According to sX-LDA, K2HOCl (space group No. 11) (+1% uniaxial strain along [001]) has a computed band gap of 5.0 eV.

At the optB86b-vdW level, MoTi2 (space group No. 69) shows a computed band gap of 0.0 eV.

According to HSE12s, TaNbAsP (space group Pmm2) (-2% biaxial strain in the (001) plane) has a computed band gap of 0.0 eV.

According to HSE, AuAg3Cs6I2 (space group No. 107) has a computed band gap of 0.7 eV.

At the RS-DDH level, RbKTe (space group No. 216) shows a computed band gap of 3.6 eV.

At the HSE level, CsAsN2 (space group No. 227) shows a computed band gap of 1.5 eV.

According to revM11, SrClI (space group No. 129) (on the lattice of SrBrI) has a computed band gap of 9.2 eV.

At the TASK level, CsClF6 (space group No. 148) (+1.6% biaxial strain in the (0001) plane, other dimensions held) shows a computed band gap of 4.0 eV.